gaseous bis(N,N'-diisopropylacetamidinato)magnesium (Mg(iPr-amd)2), C atom (bonded to H, N and 2 C; one of 4 alike), isolated molecule
functional: RPBE ΔSCF on r²SCAN+rVV10 geometries
remark: its lab check passed, but lacked some of these elements
C 1s CEBE (vs. vacuum, calibrated to one measured line): 290.80 eV
C 1s BE shift from C with 4 bonded H neighbors in CH4 vapor: -0.04 eV

4H-SiC in No. 186, O_{C} defect, 4H polytype, charge +1, spin 1/2, on the hexagonal site of C, about Cs symmetry, nucleus: Si with 4 C at 1.87 to 1.89 Å, 2.89 Å from the atom with the most spin
functional: HSE06
net unpaired spin inside the atomic Voronoi polyhedron: 0.028 electrons
net s-electron spin within the atom's projector augmented-wave sphere: 0.002 electrons
net p-electron spin within the atom's projector augmented-wave sphere: 0.003 electrons
integrated d spin density inside the atomic PAW sphere: 0.007 electrons